DFT results

crystal  symmetry  system  functional  ionisation energy [eV]
Ga3AlP3Sb  R3m  (11-20) surface, 9.9 Å film  r2SCAN  5.1
CaCuTe3Y (010)  P21/m  film 8.4 angstroms in thickness  r²SCAN+rVV10+SOC  4.9
ordered In0.5Al0.5Se (001)  C2/c  film 12.3 angstroms in thickness  r2SCAN  5.1
AsGaSZn (11-20)  R3m  film 5.9 angstroms in thickness  HSE06  6.0